Calculated properties

r2SCAN run on P solute occupying an interstice in the Σ3 (111)/[1-10] symmetric tilt GB of bcc W, phosphorus at an areal density of one atom per 0.17 nm² of interface, tensile loading normal to the interface at 0 K, transverse lattice held constant, 30-site bicrystal with a minimum width of 4.5 Å and interfaces 14 Å apart, strain based on the impurity-free bicrystal's length (remark: a rearranged structure's, as its atoms slid first) finished: distance between the W-W neighbours that the load stretches most (at the highest stress) = 3.58 Å, radius of the largest void, to the nearest nucleus (at the highest stress) = 2.3 Å, largest lateral slip between neighbouring atoms (at the highest stress) = 0.5 Å